Simulation summary

Task: estimate the r2SCAN result for an O atom (bonded to 1 Ga and 2 Zn; to 1 Ga and 3 Zn without the defect; 1.77 Å from the defect) at interstitial H (charge -1; as a hydroxyl; nearest metals Zn at 2.3 Å, Zn at 2.4 Å, Ga at 3.0 Å, In at 3.0 Å and Zn at 3.0 Å) in InGaZnO4 in a low-density amorphous state at 5.53 g/cm³ (remark: not checked against measurements; a learned potential made the glass; metals trap two of the electrons, and in HSE06 such forms are almost never as stable as charge +1; includes a lasting rearrangement of the glass; without the cell's charged background, about 0.2 eV higher per unit of positive charge; with the core hole its sign may differ).
Answer: initial-state O 1s binding-energy shift (relative to its element's mean in the defect-free film) -0.37 eV and initial-state O 1s binding-energy shift (relative to the same atom without the defect) -0.72 eV

Q: What does r2SCAN give for an O atom (bonded to 1 In and 2 Zn; to 2 In and 1 Zn without the defect; 3.25 Å from the defect) at an O vacancy holding one H (charge -1; as H on metal; the missing O was bonded to 1 In, 1 Ga and 2 Zn; nearest metals Ga at 1.5 Å, In at 1.9 Å, Zn at 2.2 Å, In at 3.0 Å and In at 3.6 Å) in amorphous In-Ga-Zn-O (In:Ga:Zn = 2:1:2) (remark: not checked against measurements; a learned potential made the glass; metals trap two of the electrons, and in HSE06 such forms are almost never as stable as charge +1; without the cell's charged background, about 0.2 eV higher per unit of positive charge; with the core hole its sign may differ)?
A: The initial-state O 1s binding-energy shift (relative to its element's mean in the defect-free film) is -0.27 eV and the initial-state O 1s binding-energy shift (relative to the same atom without the defect) is -0.27 eV.

Task: estimate the r2SCAN result for an O atom (bonded to 2 In and 2 Zn; 3.66 Å from the defect) at an O vacancy (charge +2; the missing O was bonded to 1 In, 2 Ga and 1 Zn; nearest metals Zn at 2.0 Å, In at 2.1 Å, Ga at 2.2 Å, Ga at 2.3 Å and In at 3.7 Å) in amorphous In-Ga-Zn oxide (In:Ga:Zn = 3:1:2) (remark: not checked against measurements; a learned potential made the glass; includes a lasting rearrangement of the glass; without the cell's charged background, about 0.2 eV higher per unit of positive charge; with the core hole its sign may differ).
Answer: initial-state O 1s binding-energy shift (relative to its element's mean in the defect-free film) -0.02 eV and initial-state O 1s binding-energy shift (relative to the same atom without the defect) -0.15 eV

Q: What does r2SCAN give for an O atom (bonded to 2 In and 2 Zn; 3.60 Å from the defect) at interstitial H (charge -1; as a hydroxyl; nearest metals Zn at 2.3 Å, Zn at 2.4 Å, In at 2.5 Å, Ga at 2.6 Å and Ga at 2.8 Å) in amorphous In-Ga-Zn-O (In:Ga:Zn = 1:1:2) (remark: not checked against measurements; a learned potential made the glass; it may ionize in a larger cell; metals trap two of the electrons, and in HSE06 such forms are almost never as stable as charge +1; without the cell's charged background, about 0.2 eV higher per unit of positive charge; with the core hole its sign may differ)?
A: The initial-state O 1s binding-energy shift (relative to its element's mean in the defect-free film) is -0.17 eV and the initial-state O 1s binding-energy shift (relative to the same atom without the defect) is -0.19 eV.

Q: What does r2SCAN give for an O atom (bonded to 4 Zn; 3.94 Å from the defect) at interstitial H (charge +1; as a hydroxyl; nearest metals Zn at 2.4 Å, Zn at 2.5 Å, Zn at 2.5 Å, Zn at 2.5 Å and In at 2.6 Å) in amorphous In-Zn oxide (In:Zn = 1:3) (remark: not checked against measurements; a learned potential made the glass; without the cell's charged background, about 0.2 eV higher per unit of positive charge; with the core hole its sign may differ)?
A: The initial-state O 1s binding-energy shift (relative to its element's mean in the defect-free film) is 0.50 eV and the initial-state O 1s binding-energy shift (relative to the same atom without the defect) is 0.08 eV.

Q: What does r2SCAN give for an O atom (neighbours Ga at 1.85 Å (which has 3 O), Zn at 2.03 Å (5 O), In at 2.26 Å (6 O), In at 2.33 Å (5 O); 2.81 Å from the defect) at an O vacancy holding one H (charge +1; as H on metal; the missing O was bonded to 2 In, 1 Ga and 1 Zn; nearest metals Ga at 1.9 Å, In at 2.4 Å, In at 2.5 Å, Zn at 2.6 Å and In at 3.4 Å) in amorphous In-Ga-Zn-O (In:Ga:Zn = 3:1:1) (remark: not checked against measurements; a learned potential made the glass; without the cell's charged background, about 0.2 eV higher per unit of positive charge; with the core hole its sign may differ)?
A: The initial-state O 1s binding-energy shift (relative to its element's mean in the defect-free film) is 0.06 eV and the initial-state O 1s binding-energy shift (relative to the same atom without the defect) is 0.47 eV.

Q: What does r2SCAN give for an O atom (bonded to 1 Ga and 2 Zn; to 1 In, 1 Ga and 2 Zn without the defect; 3.01 Å from the defect) at an O vacancy (charge +2; the missing O was bonded to 1 In, 2 Ga and 1 Zn; nearest metals In at 2.2 Å, Ga at 2.2 Å, Ga at 2.4 Å, Zn at 3.1 Å and Ga at 3.2 Å) in amorphous In-Ga-Zn-O (In:Ga:Zn = 4:2:3) (remark: not checked against measurements; a learned potential made the glass; the structure isn't a minimum in HSE06; without the cell's charged background, about 0.2 eV higher per unit of positive charge; with the core hole its sign may differ)?
A: The initial-state O 1s binding-energy shift (relative to its element's mean in the defect-free film) is -0.37 eV and the initial-state O 1s binding-energy shift (relative to the same atom without the defect) is -0.28 eV.

Q: What does r2SCAN give for an O atom (bonded to 1 In and 2 Ga; 3.13 Å from the defect) at interstitial H (charge -1; as a hydroxyl; nearest metals Ga at 2.6 Å, In at 2.6 Å, In at 2.6 Å, In at 2.7 Å and In at 3.2 Å) in a-In-Ga-O (cation ratio In:Ga = 1:1) (remark: not checked against measurements; a learned potential made the glass; it may ionize in a larger cell; metals trap two of the electrons, and in HSE06 such forms are almost never as stable as charge +1; without the cell's charged background, about 0.2 eV higher per unit of positive charge; with the core hole its sign may differ)?
A: The initial-state O 1s binding-energy shift (relative to its element's mean in the defect-free film) is -0.18 eV and the initial-state O 1s binding-energy shift (relative to the same atom without the defect) is -0.03 eV.